| Compound | Case | Method | Remark | Result |
|---|---|---|---|---|
| a-TiO2 slab with 4.1 surface OH per nm² | reaction MoCp2H2 → MoH(C5H5)2* + H* (MoCp2H2 = bis(cyclopentadienyl)dihydridomolybdenum), 1.46 nm² cell | rev-vdW-DF2//r²SCAN+rVV10 | r2SCAN+rVV10 missed its lab check on barriers; one patch of a glass that a learned potential made | energy barrier with respect to the adsorbed state 1.89 eV; TS energy relative to separated reactants 0.69 eV |
| hydroxylated α-cristobalite SiO2(101) with 4.9 single silanols per nm² | reaction O-GaMe2* + O3 → O-GaMe(CH2-OOOH)* (oxidant's insertion; following O-H* + GaMe3 → O-GaMe2* + CH4; the grafted Ga is bonded to one O and one OH of the surface), 1.63 nm² cell | rev-vdW-DF2//r²SCAN+rVV10 | not checked against measurements; an electron probably moves on adsorption; one determinant describes ozone poorly; the surface has already gained unpaired spins | activation energy with respect to the adsorbed reactant 0.81 eV |
| bare Ru(0001) slab | reaction C5H14NSi* + H2 → SiMe3(NMe2) + H* at a full inhibitor layer of (dimethylamino)trimethylsilane (bound by SiMe3(NMe2) → SiC5H14N* + ½ H2; 1.9 per nm²), 1.57 nm² cell | r²SCAN+rVV10 | this method missed its lab check on layers' densities and losses; a barrierless path may exist; includes a rearrangement of the surface; the adsorbed molecule has a nearly broken bond | energy barrier with respect to the adsorbed state 0.19 eV |
| H-covered (0001) surface of GaN | reaction H2O(g) + H* → OH* + H2(g) (exchange with a surface group; the molecule's H atom bonds to the surface group's H atom, and the rest of the molecule stays on the surface) at a surface Ga atom, H on three top atoms in four, 1.05 nm² cell | rev-vdW-DF2//r²SCAN+rVV10 | not checked against measurements; a higher saddle may lie on the way; the saddle covers only part of the step | activation energy with respect to the adsorbed reactant 0.83 eV; transition state energy with respect to the isolated reactants -0.35 eV; activation energy of the reverse reaction starting from the adsorbed products 0.19 eV |
| hydroxylated m-ZrO2(-111) with 4.5 bridging OH/nm² | reaction Mo(CO)6 → Mo(CO)5* + CO, 1.33 nm² cell | HSE06-D3(BJ)//r²SCAN+rVV10 | r2SCAN+rVV10 missed its lab check on barriers | energy barrier with respect to the adsorbed state 1.07 eV; TS energy relative to separated reactants 0.25 eV |
| amorphous Ta2O5 with 4.7 OH per nm² | reaction O-H* + Ru(EtCp)(NC4H4) → O-Ru(NC4H4)* + EtCpH (Ru(EtCp)(NC4H4) = (ethylcyclopentadienyl)(pyrrolyl)ruthenium), 1.27 nm² cell | r²SCAN+rVV10 | this method missed its lab check on barriers; one patch of a glass that a learned potential made; the slab has a lower form | energy barrier with respect to the adsorbed state 2.21 eV; TS energy relative to separated reactants 0.25 eV |
| TiN (100), bare | reaction [C5H4N]* + Ru(EtCp)2 → EtCp* + [C5H4N]Ru(EtCp)* (Ru(EtCp)2 = bis(ethylcyclopentadienyl)ruthenium) at a full inhibitor layer of pyridine (bound by pyridine → C5H4N* + ½ H2; 4.5 per nm²), less one molecule per cell,, 1.78 nm² cell | optB88-vdW//r²SCAN+rVV10 | not checked against measurements; a structure isn't fully relaxed; from a constrained structure, not a true saddle; its electronic state is in doubt | energy barrier with respect to the adsorbed state 5.96 eV |
| Cu2O(100) with bridging OH at an areal density of 5.6/nm², standing in for copper's native oxide | reaction O-H* + MoOF4 → O-MoOF3* + HF, 1.43 nm² cell | rev-vdW-DF2//r²SCAN+rVV10 | r2SCAN+rVV10 missed its lab check on barriers; a lower path may exist; an electron probably moves on adsorption | energy barrier with respect to the adsorbed state 0.76 eV |
| bare (010) surface of α-MoO3 | ligand transfer O* + NbCl5 → O-NbCl4* + Cl*, which hands Cl to a top Mo atom (originally bonded to 6 O), 1.29 nm² cell | HSE06-D3(BJ)//r²SCAN+rVV10 | not checked against measurements; no saddle was found; the slab may be too thin | reaction barrier with respect to the adsorbed reactant 1.12 eV; effective activation energy Ea,eff (largest uphill climb from any state to a later one) 1.12 eV |
| bare NiAl(110) | reaction RuCp2 → Ru(C5H5)* + C5H5* (RuCp2 = bis(cyclopentadienyl)ruthenium), 0.92 nm² cell | optB88-vdW//r²SCAN+rVV10 | r2SCAN+rVV10 missed its lab check on barriers; a higher saddle may lie on the way; a lower path may exist; other bonds change too; the saddle covers only part of the step | energy barrier with respect to the adsorbed state 1.71 eV; TS energy relative to separated reactants 1.00 eV |
| otherwise H-terminated Si(001)-(2×1) with nonrebonded SB steps | reaction GeH3* + H* → GeH2* + H2(g) (elimination from an adsorbed fragment; the group's H leaves with the other site's H) at two neighbouring atoms of a step's edge (Si-GeH3 and Si-H), 4.73 nm² cell | RPBE//r²SCAN+rVV10 | not checked against measurements | forward activation energy 2.20 eV; reverse barrier relative to an intermediate state 0.25 eV |
| β-Si3N4(0001) with a mixed termination of 6.0 OH nm⁻² and 6.0 NH nm⁻² | etch step (*N)2(*NH)SiF + HF(g) + HF(g) → (*N)2SiF2···*NH2 + HF(g) (HF adding across the Si-N back bond (to *NH), with a second HF as the proton's relay), 1.50 nm² cell | rev-vdW-DF2//r²SCAN+rVV10 | r2SCAN+rVV10 missed its lab check on barriers; a higher saddle may lie on the way; the surface is metastable, as it has a lower form | reaction barrier measured from the adsorbed initial state 0.70 eV; barrier height relative to the separated reactants -0.31 eV; backward barrier from a reaction intermediate 0.22 eV; overall energy barrier (largest increase from any state to a subsequent one, including desorption) 1.31 eV |
| a-HfO2 slab with 6.7 surface OH per nm² | reaction O-H* + Hf(MeCp)2Me2 → O-Hf(MeCp)2Me* + CH4 (Hf(MeCp)2Me2 = dimethylbis(methylcyclopentadienyl)hafnium) at a full inhibitor layer of bis(dimethylamino)dimethylsilane (bound by SiMe2(NMe2)2 + H* → SiC4H12N* + C2H7N; 1.7 per nm²), 1.19 nm² cell | ωB97M-V//r²SCAN+rVV10 | not checked against measurements; crowded by its periodic images; one patch of a glass that a learned potential made | energy barrier with respect to the adsorbed state 1.68 eV |
| a-Al2O3 slab with 7.2 surface OH per nm² | reaction Ta(NMe2)5 → Ta(NMe2)4* + NMe2* (Ta(NMe2)5 = pentakis(dimethylamido)tantalum), 1.11 nm² cell | r²SCAN+rVV10 | this method missed its lab check on barriers; a higher saddle may lie on the way; a lower path may exist; crowded by its periodic images; includes a rearrangement of the surface; one patch of a glass that a learned potential made; other bonds change too; the slab has a lower form | energy barrier with respect to the adsorbed state 2.92 eV |
| amorphous InGaZnO4 with 6.9 OH per nm² | reaction O-InMe(dmp)* + H2O → O-In(OH)(dmp)* + CH4 (co-reactant's ligand exchange; following O-H* + InMe2(dmp) → O-InMe(dmp)* + CH4; the grafted In is bonded to two O of the surface; dmp = 3-dimethylaminopropyl), 1.16 nm² cell | r²SCAN+rVV10 | this method missed its lab check on barriers; one patch of a glass that a learned potential made; the barrier may be largely the molecule's release from another site | ΔE‡ relative to the adsorbed reactants 1.53 eV; ETS relative to the separated reactants 0.58 eV; Ea,rev (from adsorbed products) 1.48 eV |
| fluorosilicate glass (SiOF) with 7 atomic percent fluorine (model composition Si36F8O68) | reaction Si-O + H2O → Si-OH + H-O of one molecule with one Si-O bond, at the bond with the lowest transition state found | rev-vdW-DF2 on r²SCAN+rVV10 geometries | barely checked against measurements; the glass is a bond-switching model; probably about 0.2 eV too low, to judge by coupled cluster on molecules | activation energy Ea from the lowest-energy pre-reaction state at the bond 0.69 eV |
| H-covered Si(001)-2×1 | reaction Sn (second layer) + Si (top layer) → Sn (top layer) + Si (second layer) (direct exchange between the top two layers; the two bonded atoms swap places directly, with no adatom or vacancy to help), 2.36 nm² cell | HSE06-D3(BJ)//r²SCAN+rVV10 | not checked against measurements | forward activation energy 3.12 eV; Ea,rev 3.07 eV; maximum uphill energy along the reaction pathway, from any state to any later one 3.12 eV |
| a-ZrSiO4 | reaction Si-O + H2O → Si-OH + H-O of one molecule with one Si-O bond, at one 1.64 Å bond picked for a low transition state, with the attacked Si bonded to 4 O, and the leaving O to 1 Si and 2 Zr at angles of 100° and 137° to the bond | r²SCAN+rVV10 | barely checked against measurements; a learned potential made the glass; other bonds change too; probably about 0.2 eV too low, to judge by coupled cluster on molecules; the search is unsure in glasses with a metal; the highest of 2 saddles; includes the molecule's move from another atom, where it may react more easily; the attacked bond doesn't fully break | activation energy Ea from the lowest-energy pre-reaction state at the bond 1.20 eV |
| clean C54-TiSi2(001) | reaction MoCp2H2 → C10H11Mo* + H* (by C-H scission, with further changes of bonds; MoCp2H2 = bis(cyclopentadienyl)dihydridomolybdenum), 1.57 nm² cell | RPBE//r²SCAN+rVV10 | r2SCAN+rVV10 missed its lab check on barriers; a higher saddle may lie on the way; the adsorbed molecule has a nearly broken bond; the slab has a lower form | energy barrier with respect to the adsorbed state 0.46 eV |
| otherwise clean pseudomorphic Si0.75Ge0.25(001)-2×1 on Si (−1.0% in-plane strain) | reaction H* + H* → H2(g) (recombinative desorption) at neighbouring atoms of two dimers in one row (Ge-H and Ge-H), 2.36 nm² cell | HSE06-D3(BJ)//r²SCAN+rVV10 | r2SCAN+rVV10 missed its lab check on barriers; one random arrangement of the alloy | forward activation energy 1.50 eV; activation energy of the reverse reaction starting from the adsorbed products 0.65 eV |
| uncovered Mo(110) surface | reaction Me* + H* → CH4 (ligand's removal by adsorbed hydrogen; following CH4 → Me* + H*), 1.12 nm² cell | RPBE//r²SCAN+rVV10 | not checked against measurements; a higher saddle may lie on the way | forward activation energy 1.35 eV; activation energy of the reverse reaction starting from the adsorbed products 0.88 eV |
| otherwise clean Si0.5Ge0.5(001)-2×1 | reaction H* + H* → H2(g) (recombinative desorption) at neighbouring atoms of two dimers in one row (Si-H and Si-H), 2.46 nm² cell | rev-vdW-DF2//r²SCAN+rVV10 | r2SCAN+rVV10 missed its lab check on barriers; one random arrangement of the alloy | forward activation energy 1.78 eV; activation energy of the reverse reaction starting from the adsorbed products 0.28 eV |
| otherwise clean InN(10-10) | reaction Mg(C5H5)2(g) + NH2* → NH(MgC5H5)* + C5H6(g) (exchange with a surface group; the two bonds swap partners) at a surface In atom, a neighbouring N bears H, 1.61 nm² cell | RPBE//r²SCAN+rVV10 | not checked against measurements; a higher saddle may lie on the way; a lower path may exist; the saddle covers only a later part of the step; the surface rearranged as it relaxed | activation barrier relative to the start of the reaction pathway 1.96 eV; transition state energy with respect to the isolated reactants 1.33 eV; activation energy of the reverse reaction starting from the adsorbed products 1.19 eV |
| clean Ge(001)-(2×1) apart from the reaction site | reaction SiCl2* → SiCl* + Cl* (decomposition of an adsorbed fragment; the group's Cl moves to a surface Ge atom that is bonded to its site) bridging neighbouring atoms of two dimers in one row (Ge and Ge), 2.56 nm² cell | RPBE//r²SCAN+rVV10 | r2SCAN+rVV10 missed its lab check on barriers | forward activation energy 0.60 eV; Ea,rev 0.45 eV |